crystal; case; theory; remark; result
silyl-transfer reaction SiCl(CH3)3 + Si2H6 → CH3Si(CH3)2SiH3 + SiH3Cl in the gas phase; -; PBE0-D3(BJ)//ωB97X-D3(BJ); not checked against measurements; activation enthalpy at 298 K (from separated reactants, singlet path) 244.5 kJ/mol
gas-phase reaction NH3 + SiF(OSiH3)3 → HF + Si(NH2)(OSiH3)3; "second reactant: a molecular model of a fluoride; surface modeled: silica"; r2SCAN-D4//ωB97X-D3(BJ); "not checked against measurements; the saddle lies below the separated products"; activation enthalpy at 298 K (from separated reactants, singlet path) 83.1 kJ/mol
gas-phase ligand-exchange reaction SnCl4 + Zn(C2H5)2 → Sn(C2H5)Cl3 + Zn(C2H5)Cl; -; r2SCAN-D4//ωB97X-D3(BJ); not checked against measurements; activation enthalpy at 298 K (from separated reactants, singlet path) 1.1 kJ/mol
the gas-phase reaction PH2F → PH + HF; -; ωB97M(2)//PBE0-D3(BJ); "not checked against measurements; the program warned about an electronic state; the products need a change of spin"; activation enthalpy at 298 K (one step) 309.8 kJ/mol